Simulation summary

Q: What does r2SCAN with HSE06 band edges give for GaN(000-1) covered by Cr₃Si (remark: this method failed its lab check)?
A: The barrier height Φ_Bn is 0.65 eV and the barrier height Φ_Bp is 2.50 eV.

Task: estimate the r2SCAN+rVV10 result for cubic TiC(100) with an AlB2-type YSi₂(10-10) overlayer.
Answer: ideal work of separation 2.05 J/m², minimum atom–atom distance between film and substrate 1.83 Å and work function of YSi₂ minus that of TiC 0.08 eV

Task: estimate the r2SCAN+rVV10 result for Pt₃Sn(111) deposited on BN(110) (zinc blende type).
Answer: equilibrium interface separation d_eq 2.03 Å

Task: estimate the DFT (r2SCAN) result for La4Rh3 on Ge(001).
Answer: specific interfacial energy -0.49 J/m²

Task: estimate the r2SCAN+rVV10 with HSE06 band edges result for orthorhombic SiS₂(110) grown on trigonal SnSe₂(0001).
Answer: valence band lineup (SiS₂ measured from SnSe₂) -0.47 eV and conduction band lineup (SiS₂ measured from SnSe₂) 2.14 eV

Q: What does r2SCAN+rVV10 give for Sn(100) deposited on TaN-terminated TaN(11−21) (ε-TaN type)?
A: The ideal work of separation is 1.79 J/m², the work of adhesion (limited to the metal's work of cohesion) is 1.19 J/m², the θ_c is 0 ° and the equilibrium interface separation d_eq is 2.51 Å.

Q: What does r2SCAN with HSE06 band edges give for In₂AsP(001) covered by LaC₂ (remark: this method failed its lab check)?
A: The barrier height Φ_Bn is 0.14 eV and the barrier height Φ_Bp is 0.61 eV.

Task: estimate the r2SCAN with HSE06 band edges result for O-terminated diamond(001) covered by La₂Ni₃ (remark: this method failed its lab check).
Answer: barrier height Φ_Bn 3.88 eV and barrier height Φ_Bp 1.42 eV